Formula  Space group  Case  Theory  Remark  Result
paramontroseite VO2  -  Fe_V center, 1 of 8 replaced  HSE  doubtful: the cell isn't fully relaxed  near-Fermi-level density of states (DOS, window half-width ≈ 0.4 eV) 0.000 states/eV per atom; net μ_spin per cell 11 μB; largest on-site spin moment 4.099 μB
orthorhombic Y3CuO(100)  Cmcm  5.3 Å thick  r²SCAN  -  near-Fermi-level density of states (DOS, window half-width ≈ 0.4 eV) 0.945 states/eV per atom
rhombohedral Sr2Pt3Sn  R-3m  -  MS0  -  near-Fermi-level density of states (DOS, window half-width ≈ 0.4 eV) 0.447 states/eV per atom
trigonal Ta4V5WC5  P3m1  -  WC  -  near-Fermi-level density of states (DOS, window half-width ≈ 0.4 eV) 0.463 states/eV per atom
B2 IrAl  Pm-3m  Sb substituting for Ir, 1 in 16  r2SCAN+rVV10  -  near-Fermi-level density of states (DOS, window half-width ≈ 0.4 eV) 0.330 states/eV per atom
hexagonal Y2SnN  P6_3/mmc  -  GGA-PBEsol  -  near-Fermi-level density of states (DOS, window half-width ≈ 0.4 eV) 0.342 states/eV per atom
cubic PoS2  Fm-3m  -  r²SCAN  -  near-Fermi-level density of states (DOS, window half-width ≈ 0.4 eV) 0.229 states/eV per atom
tetragonal TaNbSi2P2  P4mm  V_Ta^{0} center, periodic cell with 24 atoms  mTASK  -  near-Fermi-level density of states (DOS, window half-width ≈ 0.4 eV) 0.211 states/eV per atom
tetragonal Hf2Si  I4/mcm  Lu_Hf center, 1 of 16 replaced  HISS  -  near-Fermi-level density of states (DOS, window half-width ≈ 0.4 eV) 0.317 states/eV per atom
cubic TaCo2  Fd-3m  Mn_Ta center, Mn doping level: 12.5%  r²SCAN  -  near-Fermi-level density of states (DOS, window half-width ≈ 0.4 eV) 0.981 states/eV per atom; spin polarisation of the electronic states near the Fermi level -6.32 %; net μ_spin per cell 27.32 μB; largest on-site spin moment 3.634 μB
NbV2  P63/mmc  -  WC  -  near-Fermi-level density of states (DOS, window half-width ≈ 0.4 eV) 1.051 states/eV per atom
tetragonal ZrTi3Pd12  P4/mmm  V_Pd^{0} center (site 3 of 5), periodic cell with 32 atoms  v2-sregTM  -  near-Fermi-level density of states (DOS, window half-width ≈ 0.4 eV) 0.826 states/eV per atom
Hf5TaC4N2  P-3m1  neutral Hf vacancy (site 3 of 3), 36-atom cell  HSE  -  near-Fermi-level density of states (DOS, window half-width ≈ 0.4 eV) 0.157 states/eV per atom
monoclinic Pd2Cu3  C2/m  -  HSE  -  near-Fermi-level density of states (DOS, window half-width ≈ 0.4 eV) 0.215 states/eV per atom
orthorhombic TiMoGe2Si2  F222  -  HSE  -  near-Fermi-level density of states (DOS, window half-width ≈ 0.4 eV) 0.242 states/eV per atom
monoclinic Ba3CuIn  C2/m  V_Cu^{0} center, periodic cell with 30 atoms  r²SCAN  -  near-Fermi-level density of states (DOS, window half-width ≈ 0.4 eV) 1.000 states/eV per atom